Relaxed structures from a DFT study of Ag substituting for Si at the coincidence interface of Si-terminated CoSi2(111) with β-Si3N4(0001)

They can include metastable forms and reference structures, such as a clean host or a free molecule. Learned potentials proposed many of the starting structures, and made any amorphous part.

A periodic cell (AgCo20N32Si63), relaxed in r2SCAN with the first 26 atoms held:
116
Lattice="7.5171 0 0 -3.7586 6.51 0 3.7586 -2.17 27.2728" pbc="T T T"
Si 3.755 2.171 0.519
Si 0.167 2.176 0.615
Si -1.964 5.275 0.615
Si 1.785 5.571 0.615
Si 9.728 -1.459 23.218
Si 5.142 -1.187 23.218
Si 7.67 2.648 23.218
N -0.004 4.341 23.22
N 2.367 0.247 23.263
N 6.115 1.931 23.263
N 2.783 4.335 23.263
N 8.937 -1.884 24.659
N 5.17 -0.29 24.659
N 8.434 2.176 24.659
Si 2.268 1.125 24.775
Si 5.404 1.406 24.775
N 3.755 2.171 24.774
Si 3.593 3.982 24.775
Si 9.295 -1.256 26.278
Si 5.535 -0.913 26.278
Si 7.711 2.172 26.278
Si 3.755 2.171 26.638
Co 7.246 -2.151 27.038
Co 9.51 0.845 27.038
Co 5.784 1.308 27.038
Co -0.004 4.341 27.212
Si 3.688 0.03 2.1
Si 5.63 3.217 2.102
Si 1.902 3.306 2.101
Si 7.497 0.017 2.193
Co 0.03 2.198 2.864
Co 3.741 2.186 2.864
Co -1.918 5.398 2.863
Co 1.829 5.48 2.865
Si 1.876 1.083 3.643
Si 5.632 1.13 3.64
Si -0.023 4.362 3.633
Si 3.71 4.358 3.638
Si -0.039 2.199 5.167
Si 3.72 2.198 5.168
Si -1.922 5.46 5.166
Si 1.835 5.453 5.165
Co 1.837 1.129 5.933
Co 5.596 1.105 5.924
Co -0.048 4.371 5.921
Co 3.72 4.37 5.919
Si 3.707 0.03 6.696
Si 7.478 0.031 6.695
Si 1.836 3.307 6.691
Si 5.597 3.277 6.678
Si 5.564 1.105 8.206
Si 1.809 1.178 8.216
Si -0.071 4.388 8.217
Si 3.728 4.399 8.202
Co 5.592 3.258 8.935
Co 3.637 0.035 9.007
Co 7.483 0.049 9.004
Co 1.837 3.403 9.004
Si 3.663 2.207 9.699
Si 0.034 2.193 9.782
Si -1.963 5.393 9.778
Si 1.814 5.594 9.773
Si 1.853 3.588 11.211
Si 3.519 0.006 11.261
Si 7.531 -0.002 11.324
Ag 5.585 2.811 11.388
Co 3.271 2.171 12.001
Co 5.481 -0.74 12.16
Co 0.484 2.12 12.224
Co 5.441 5.167 12.178
Si -0.03 4.346 12.549
Si 3.49 4.364 12.884
Si 1.907 0.69 12.978
Si 6.067 1.159 13.033
Si 5.236 -1.111 14.42
Si 0.249 2.55 14.448
N 0.023 4.333 14.435
Si 5.877 5.036 14.435
N 2.828 4.342 14.529
N 2.366 0.22 14.584
N 6.178 1.885 14.598
N 5.154 -0.245 15.938
N 5.159 4.538 15.943
Si 2.404 1.159 15.995
Si 5.329 1.457 15.999
N 1.027 2.173 15.959
N 3.781 2.155 15.95
Si 3.594 3.846 15.965
Si 5.145 -1.165 17.398
N 2.369 0.206 17.433
N 6.164 1.918 17.435
Si 0.211 2.629 17.41
N 0.01 4.328 17.383
N 2.782 4.344 17.413
Si 5.956 5.006 17.403
N 5.163 -0.228 18.858
Si 2.394 1.133 18.889
Si 5.342 1.483 18.887
N 1.005 2.147 18.87
N 3.767 2.159 18.879
Si 3.562 3.862 18.878
N 5.132 4.562 18.862
Si 9.703 -1.5 20.321
Si 5.135 -1.153 20.317
N 2.366 0.211 20.346
N 6.151 1.931 20.344
Si 7.721 2.633 20.322
N 0.002 4.334 20.31
N 2.769 4.347 20.336
N 5.161 -0.23 21.776
Si 2.379 1.155 21.802
Si 5.324 1.479 21.801
N 0.982 2.152 21.782
N 3.758 2.167 21.808
Si 3.569 3.868 21.8
N 5.131 4.579 21.779

A periodic cell (AgCo20N32Si63), relaxed in r2SCAN with the first 26 atoms held:
116
Lattice="7.5171 0 0 -3.7586 6.51 0 3.7586 -2.17 27.2728" pbc="T T T"
Si 3.755 2.171 0.519
Si 0.167 2.176 0.615
Si -1.964 5.275 0.615
Si 1.785 5.571 0.615
Si 9.728 -1.459 23.218
Si 5.142 -1.187 23.218
Si 7.67 2.648 23.218
N -0.004 4.341 23.22
N 2.367 0.247 23.263
N 6.115 1.931 23.263
N 2.783 4.335 23.263
N 8.937 -1.884 24.659
N 5.17 -0.29 24.659
N 8.434 2.176 24.659
Si 2.268 1.125 24.775
Si 5.404 1.406 24.775
N 3.755 2.171 24.774
Si 3.593 3.982 24.775
Si 9.295 -1.256 26.278
Si 5.535 -0.913 26.278
Si 7.711 2.172 26.278
Si 3.755 2.171 26.638
Co 7.246 -2.151 27.038
Co 9.51 0.845 27.038
Co 5.784 1.308 27.038
Co -0.004 4.341 27.212
Si 3.742 0.014 2.105
Si 5.688 3.202 2.103
Si 1.959 3.285 2.099
Si 7.563 -0.007 2.197
Co 0.096 2.173 2.858
Co 3.805 2.164 2.865
Co -1.849 5.376 2.87
Co 1.894 5.461 2.861
Si 1.948 1.06 3.646
Si 5.705 1.109 3.639
Si 0.055 4.335 3.635
Si 3.782 4.333 3.644
Si 0.092 2.16 5.157
Si 3.843 2.161 5.17
Si -1.798 5.408 5.171
Si 1.965 5.417 5.166
Co 1.959 1.08 5.933
Co 5.741 1.079 5.922
Co 0.093 4.319 5.927
Co 3.845 4.328 5.933
Si 3.851 -0.007 6.647
Si 7.612 -0.014 6.706
Si 1.979 3.249 6.714
Si 5.732 3.242 6.694
Si 1.995 1.102 8.221
Si 5.78 1.056 8.202
Si 0.146 4.31 8.22
Si 3.888 4.322 8.215
Co 3.899 -0.011 8.913
Co 7.652 -0.021 9.032
Co 5.792 3.203 9.005
Co 2.036 3.281 9.054
Si -1.712 5.412 9.585
Si 3.898 2.126 9.682
Si 0.177 2.15 9.82
Si 1.987 5.471 9.801
Si 3.702 -0.008 11.176
Si 5.809 3.105 11.28
Si 2.038 3.416 11.329
Si 7.542 0.067 11.373
Co -1.863 5.314 11.792
Co 3.833 2.055 11.934
Co 5.525 -0.809 12.164
Co 0.295 2.188 12.162
Si 0.022 4.367 12.522
Si 1.992 0.886 12.831
Si 5.824 1.252 12.931
Ag 3.829 4.351 13.027
Si 0.124 2.571 14.42
N -0.157 4.367 14.376
Si 5.721 5.078 14.437
Si 5.131 -1.134 14.472
N 2.247 0.27 14.474
N 6.052 1.889 14.542
N 2.527 4.195 14.668
Si 2.302 1.17 15.94
N 0.892 2.145 15.929
N 5.045 -0.225 15.956
Si 5.233 1.472 15.981
N 3.684 2.159 15.97
Si 3.465 3.852 15.998
N 5.03 4.59 15.963
Si 5.066 -1.158 17.412
N 2.295 0.221 17.399
N 6.078 1.931 17.42
Si 0.128 2.631 17.393
N -0.072 4.333 17.368
Si 5.874 5.023 17.4
N 2.698 4.351 17.471
N 0.942 2.147 18.85
N 5.097 -0.217 18.872
Si 2.339 1.142 18.862
Si 5.282 1.493 18.885
N 3.709 2.17 18.893
Si 3.51 3.872 18.899
N 5.082 4.572 18.875
Si 9.674 -1.492 20.316
Si 5.1 -1.146 20.326
N 2.331 0.219 20.331
N 6.114 1.935 20.338
Si 7.686 2.634 20.313
N -0.029 4.337 20.313
N 2.735 4.357 20.362
N 5.14 -0.224 21.786
Si 2.362 1.156 21.79
Si 5.307 1.483 21.802
N 0.962 2.15 21.774
N 3.741 2.17 21.817
Si 3.559 3.87 21.801
N 5.12 4.582 21.786

A periodic cell (AgCo20N32Si63), relaxed in r2SCAN with the first 26 atoms held:
116
Lattice="7.5171 0 0 -3.7586 6.51 0 3.7586 -2.17 27.2728" pbc="T T T"
Si 3.755 2.171 0.519
Si 0.167 2.176 0.615
Si -1.964 5.275 0.615
Si 1.785 5.571 0.615
Si 9.728 -1.459 23.218
Si 5.142 -1.187 23.218
Si 7.67 2.648 23.218
N -0.004 4.341 23.22
N 2.367 0.247 23.263
N 6.115 1.931 23.263
N 2.783 4.335 23.263
N 8.937 -1.884 24.659
N 5.17 -0.29 24.659
N 8.434 2.176 24.659
Si 2.268 1.125 24.775
Si 5.404 1.406 24.775
N 3.755 2.171 24.774
Si 3.593 3.982 24.775
Si 9.295 -1.256 26.278
Si 5.535 -0.913 26.278
Si 7.711 2.172 26.278
Si 3.755 2.171 26.638
Co 7.246 -2.151 27.038
Co 9.51 0.845 27.038
Co 5.784 1.308 27.038
Co -0.004 4.341 27.212
Si 3.702 0.017 2.098
Si 5.644 3.205 2.099
Si 1.915 3.291 2.098
Si 7.513 0.003 2.197
Co 0.045 2.184 2.863
Co 3.756 2.172 2.855
Co -1.899 5.382 2.863
Co 1.844 5.464 2.862
Si 1.894 1.066 3.638
Si 5.649 1.115 3.639
Si -0.002 4.345 3.635
Si 3.729 4.341 3.638
Si -0.004 2.174 5.162
Si 3.752 2.172 5.152
Si -1.885 5.424 5.163
Si 1.871 5.428 5.161
Co 1.871 1.089 5.921
Co 5.631 1.084 5.919
Co -0.005 4.343 5.934
Co 3.755 4.343 5.92
Si 3.745 0.011 6.68
Si 7.51 0.002 6.687
Si 5.629 3.247 6.676
Si 1.884 3.26 6.678
Si 1.862 1.12 8.199
Si 5.605 1.062 8.197
Si -0.006 4.341 8.216
Si 3.784 4.334 8.198
Co 7.51 0.004 8.949
Co 3.694 -0.007 8.99
Co 5.668 3.213 8.983
Co 1.895 3.311 8.985
Si 0.05 2.2 9.745
Si 3.755 2.175 9.671
Si -1.892 5.364 9.747
Si 1.824 5.461 9.744
Si 3.563 -0.015 11.26
Si 5.72 3.101 11.255
Si 1.948 3.411 11.257
Ag 7.507 -0.003 11.37
Co 3.747 2.163 11.92
Co 5.446 -0.869 12.173
Co 0.263 2.216 12.172
Co 5.529 5.157 12.175
Si -0.011 4.338 12.58
Si 2.071 1.012 12.965
Si 5.586 1.296 12.965
Si 3.586 4.191 12.964
Si 5.234 -1.123 14.436
Si 0.156 2.526 14.436
N -0.01 4.338 14.44
Si 5.856 5.098 14.436
N 2.344 0.28 14.555
N 6.084 1.896 14.555
N 2.816 4.325 14.554
N 5.144 -0.243 15.945
N 0.965 2.166 15.944
N 5.14 4.58 15.946
Si 2.365 1.18 15.993
Si 5.296 1.463 15.994
N 3.749 2.168 15.987
Si 3.585 3.86 15.993
Si 5.128 -1.157 17.407
N 2.351 0.222 17.431
N 6.136 1.929 17.431
Si 0.182 2.638 17.406
N -0.008 4.339 17.391
N 2.764 4.354 17.432
Si 5.941 5.024 17.407
N 5.147 -0.218 18.866
Si 2.379 1.144 18.888
Si 5.326 1.493 18.889
N 0.987 2.154 18.865
N 3.752 2.169 18.894
Si 3.55 3.87 18.889
N 5.121 4.571 18.866
Si 9.696 -1.493 20.322
Si 5.126 -1.146 20.322
N 2.357 0.217 20.345
N 6.142 1.937 20.344
Si 7.712 2.638 20.321
N -0.006 4.34 20.314
N 2.76 4.355 20.345
N 5.155 -0.226 21.781
Si 2.375 1.158 21.801
Si 5.32 1.483 21.802
N 0.978 2.154 21.78
N 3.754 2.17 21.813
Si 3.567 3.87 21.802
N 5.128 4.582 21.781

A periodic cell (AgCo20N32Si63), relaxed in r2SCAN with the first 26 atoms held:
116
Lattice="7.5171 0 0 -3.7586 6.51 0 3.7586 -2.17 27.2728" pbc="T T T"
Si 3.755 2.171 0.519
Si 0.167 2.176 0.615
Si -1.964 5.275 0.615
Si 1.785 5.571 0.615
Si 9.728 -1.459 23.218
Si 5.142 -1.187 23.218
Si 7.67 2.648 23.218
N -0.004 4.341 23.22
N 2.367 0.247 23.263
N 6.115 1.931 23.263
N 2.783 4.335 23.263
N 8.937 -1.884 24.659
N 5.17 -0.29 24.659
N 8.434 2.176 24.659
Si 2.268 1.125 24.775
Si 5.404 1.406 24.775
N 3.755 2.171 24.774
Si 3.593 3.982 24.775
Si 9.295 -1.256 26.278
Si 5.535 -0.913 26.278
Si 7.711 2.172 26.278
Si 3.755 2.171 26.638
Co 7.246 -2.151 27.038
Co 9.51 0.845 27.038
Co 5.784 1.308 27.038
Co -0.004 4.341 27.212
Si 3.697 -0.005 2.092
Si 5.64 3.185 2.09
Si 1.912 3.272 2.092
Si 7.506 -0.024 2.189
Co 3.752 2.149 2.846
Co 0.042 2.157 2.852
Co -1.906 5.358 2.856
Co 1.839 5.441 2.859
Si 1.891 1.04 3.618
Si 5.642 1.091 3.616
Si -0.009 4.318 3.619
Si 3.723 4.313 3.622
Si -0.011 2.134 5.148
Si 3.743 2.125 5.138
Si -1.891 5.373 5.151
Si 1.858 5.379 5.153
Co 1.869 1.046 5.891
Co 5.613 1.047 5.887
Co -0.016 4.292 5.91
Co 3.744 4.279 5.898
Si 7.497 -0.047 6.586
Si 3.738 -0.045 6.66
Si 1.864 3.208 6.679
Si 5.624 3.199 6.673
Si 1.853 1.043 8.17
Si 5.597 0.993 8.171
Si 3.763 4.237 8.181
Si -0.005 4.271 8.192
Co 7.494 -0.094 8.828
Co 3.696 -0.08 8.961
Co 1.868 3.221 8.995
Co 5.675 3.152 8.992
Si 3.762 2.098 9.691
Si -1.936 5.337 9.728
Si 0.018 2.038 9.758
Si 1.831 5.402 9.772
Si 7.486 -0.135 11.013
Si 3.587 -0.029 11.206
Si 1.91 2.992 11.211
Si 5.672 3.173 11.237
Co 3.8 2.113 11.975
Co 5.293 5.338 12.127
Co 5.68 -0.437 12.203
Co 0.198 1.714 12.178
Ag 0.142 4.272 12.234
Si 3.49 4.21 12.932
Si 2.147 0.971 13.024
Si 5.578 1.511 13.153
Si 5.203 -1.054 14.446
Si -1.595 5.088 14.438
Si 0.191 2.617 14.479
N 2.775 4.342 14.532
N 0.033 4.384 14.542
N 2.443 0.278 14.591
N 6.072 2.118 14.674
N 5.122 4.64 15.945
N 5.195 -0.172 15.971
Si 2.388 1.195 16.019
N 0.978 2.16 15.972
N 3.747 2.214 16.017
Si 3.575 3.908 15.978
Si 5.303 1.536 16.061
Si 5.135 -1.115 17.414
Si 0.202 2.67 17.428
N 0.002 4.37 17.411
N 2.762 4.382 17.432
Si 5.942 5.044 17.407
N 2.375 0.24 17.453
N 6.147 1.983 17.487
N 5.155 -0.192 18.884
Si 2.39 1.161 18.903
Si 5.331 1.518 18.92
N 1 2.173 18.885
N 3.757 2.191 18.914
Si 3.55 3.891 18.884
N 5.119 4.593 18.869
Si 9.697 -1.483 20.322
Si 5.127 -1.134 20.326
Si 7.719 2.653 20.333
N -0.004 4.352 20.325
N 2.76 4.368 20.348
N 2.362 0.227 20.355
N 6.149 1.953 20.37
N 5.154 -0.22 21.79
Si 2.379 1.164 21.805
Si 5.318 1.487 21.809
N 0.984 2.162 21.79
N 3.755 2.176 21.824
Si 3.568 3.876 21.798
N 5.128 4.588 21.783

A slab (AgCo20N32Si63), relaxed in r2SCAN with the first 26 atoms held:
116
Lattice="7.5171 0 0 -3.7586 6.51 0 0 0 38.84" pbc="T T F"
Si 0.153 2.648 15.513
N -0.004 4.341 15.516
Si -1.548 5.051 15.513
Si 1.383 5.323 15.513
N 2.367 0.247 15.559
N 6.115 1.93 15.559
N 2.783 4.335 15.559
N 0.917 2.176 16.954
N -2.339 4.626 16.954
N 1.41 6.22 16.954
Si 2.268 1.125 17.071
Si 5.404 1.406 17.071
N 3.755 2.171 17.07
Si 3.593 3.981 17.071
Si 0.194 2.171 18.574
Si -1.982 5.254 18.574
Si 1.775 5.597 18.574
Si 3.755 2.171 18.934
Co 1.993 0.845 19.334
Co 5.784 1.308 19.334
Co 3.487 4.359 19.334
Co -0.004 4.341 19.508
Si 7.513 0.001 20.088
Si 3.926 0.006 20.184
Si 1.795 3.105 20.184
Si 5.544 3.401 20.184
N -0.004 4.341 6.496
N 2.316 0.265 6.724
N 6.125 1.877 6.724
N 2.824 4.37 6.724
Si -0.029 2.67 6.977
Si -1.438 5.198 6.977
Si 1.456 5.154 6.978
Si 2.369 1.163 8.144
Si 5.32 1.474 8.144
Si 3.575 3.875 8.144
N 3.755 2.171 8.186
N 1.012 2.252 8.244
N -2.32 4.505 8.244
N 1.297 6.265 8.244
N 2.315 0.241 9.672
N 6.146 1.888 9.672
Si 0.178 2.627 9.723
N -0.004 4.341 9.678
N 2.804 4.383 9.672
Si -1.579 5.04 9.723
Si 1.389 5.355 9.723
Si 2.382 1.146 11.143
Si 5.329 1.494 11.143
N 3.755 2.171 11.148
Si 3.554 3.872 11.143
N 0.991 2.162 11.164
N -2.389 4.569 11.164
N 1.386 6.292 11.164
N 2.36 0.224 12.618
N 6.138 1.936 12.618
Si 0.192 2.638 12.618
N -0.004 4.341 12.608
N 2.766 4.352 12.618
Si -1.577 5.023 12.618
Si 1.374 5.362 12.618
Si 2.376 1.156 14.087
Si 5.323 1.484 14.087
N 0.976 2.151 14.074
N 3.755 2.171 14.099
Si 3.565 3.872 14.087
N -2.389 4.587 14.074
N 1.402 6.284 14.074
Si 1.885 1.034 21.672
Si 5.675 1.131 21.671
Si 3.699 4.364 21.67
Si -0.006 4.348 21.768
Co 3.806 0.014 22.447
Co 7.511 0.004 22.445
Co 1.855 3.211 22.443
Co 5.599 3.305 22.445
Si -0.037 2.172 23.227
Si 3.754 2.175 23.22
Si 1.892 5.403 23.226
Si -1.871 5.459 23.228
Si 3.76 0.013 24.756
Si 7.51 0.011 24.753
Si 1.867 3.257 24.751
Si 5.624 3.274 24.753
Co -0.016 2.181 25.514
Co 3.75 2.184 25.521
Co -1.884 5.444 25.523
Co 1.877 5.428 25.52
Si 1.867 1.103 26.277
Si 5.631 1.093 26.276
Si -0.007 4.35 26.279
Si 3.755 4.355 26.294
Si -0.012 2.188 27.816
Si 3.748 2.198 27.823
Si -1.894 5.443 27.824
Si 1.877 5.44 27.821
Co 1.871 1.105 28.579
Co 5.623 1.101 28.578
Co -0.009 4.36 28.582
Co 3.751 4.359 28.609
Si -0.01 0.023 29.363
Si 3.747 0.018 29.37
Si -1.885 3.269 29.36
Si 1.868 3.272 29.36
Si 1.879 1.105 30.871
Si 5.616 1.105 30.87
Si -0.01 4.378 30.877
Si 3.748 4.367 30.916
Co -0.011 0.037 31.643
Co 3.747 0.026 31.645
Co -1.884 3.277 31.638
Co 1.863 3.277 31.639
Si 3.749 2.199 32.291
Si -1.894 5.448 32.291
Si 1.873 5.448 32.293
Ag -0.01 2.197 32.988

A slab (AgCo20N32Si63), relaxed in r2SCAN with the first 26 atoms held:
116
Lattice="7.5171 0 0 -3.7586 6.51 0 0 0 38.84" pbc="T T F"
Si 0.153 2.648 15.513
N -0.004 4.341 15.516
Si -1.548 5.051 15.513
Si 1.383 5.323 15.513
N 2.367 0.247 15.559
N 6.115 1.93 15.559
N 2.783 4.335 15.559
N 0.917 2.176 16.954
N -2.339 4.626 16.954
N 1.41 6.22 16.954
Si 2.268 1.125 17.071
Si 5.404 1.406 17.071
N 3.755 2.171 17.07
Si 3.593 3.981 17.071
Si 0.194 2.171 18.574
Si -1.982 5.254 18.574
Si 1.775 5.597 18.574
Si 3.755 2.171 18.934
Co 1.993 0.845 19.334
Co 5.784 1.308 19.334
Co 3.487 4.359 19.334
Co -0.004 4.341 19.508
Si 7.513 0.001 20.088
Si 3.926 0.006 20.184
Si 1.795 3.105 20.184
Si 5.544 3.401 20.184
N -0.004 4.34 6.496
N 2.316 0.264 6.724
N 6.125 1.878 6.724
N 2.823 4.369 6.724
Si -0.029 2.67 6.977
Si -1.438 5.198 6.977
Si 1.456 5.154 6.977
Si 2.369 1.163 8.144
Si 5.32 1.474 8.144
Si 3.575 3.874 8.144
N 3.755 2.17 8.186
N 1.012 2.252 8.243
N -2.321 4.505 8.243
N 1.297 6.265 8.243
N 2.315 0.241 9.672
N 6.146 1.888 9.672
Si 0.178 2.627 9.723
N -0.004 4.34 9.678
N 2.804 4.382 9.672
Si -1.579 5.04 9.723
Si 1.39 5.355 9.723
Si 2.382 1.146 11.143
Si 5.329 1.494 11.143
N 3.755 2.171 11.148
Si 3.554 3.872 11.143
N 0.991 2.161 11.164
N -2.389 4.569 11.164
N 1.386 6.292 11.164
N 2.36 0.224 12.618
N 6.138 1.936 12.618
Si 0.191 2.637 12.617
N -0.004 4.341 12.608
N 2.766 4.352 12.618
Si -1.577 5.023 12.618
Si 1.374 5.361 12.617
Si 2.376 1.156 14.087
Si 5.322 1.484 14.086
N 0.975 2.151 14.074
N 3.755 2.171 14.098
Si 3.565 3.872 14.087
N -2.39 4.587 14.074
N 1.403 6.284 14.074
Si 1.883 1.034 21.676
Si 5.673 1.131 21.671
Si 3.698 4.363 21.671
Si -0.009 4.346 21.766
Co 3.805 0.013 22.445
Co 7.508 0.003 22.445
Co 1.852 3.211 22.442
Co 5.598 3.303 22.444
Si -0.039 2.17 23.227
Si 3.751 2.174 23.222
Si 1.889 5.401 23.227
Si -1.873 5.457 23.228
Si 3.76 0.008 24.754
Si 7.506 0.007 24.753
Si 1.865 3.255 24.752
Si 5.622 3.271 24.754
Co -0.016 2.176 25.517
Co 3.745 2.177 25.518
Co -1.886 5.444 25.519
Co 1.874 5.425 25.521
Si 1.866 1.098 26.288
Si 5.627 1.093 26.284
Si -0.015 4.345 26.288
Si 3.758 4.347 26.285
Si -0.02 2.185 27.812
Si 3.754 2.186 27.815
Si -1.888 5.429 27.815
Si 1.871 5.435 27.819
Co 1.867 1.097 28.546
Co 5.624 1.093 28.592
Co -0.01 4.349 28.595
Co 3.752 4.348 28.594
Si 1.87 3.31 29.38
Si 5.629 3.261 29.352
Si 0.027 6.496 29.381
Si 3.709 6.497 29.382
Si 5.628 1.091 30.894
Si 0.002 4.364 30.896
Si 3.739 4.364 30.895
Ag 1.87 1.103 30.971
Co -1.888 3.272 31.621
Co 1.871 3.355 31.75
Co 0.063 6.485 31.749
Co 3.676 6.484 31.749
Si -0.091 2.228 32.38
Si 3.832 2.229 32.38
Si -1.889 5.353 32.376
Si 1.87 5.441 32.396
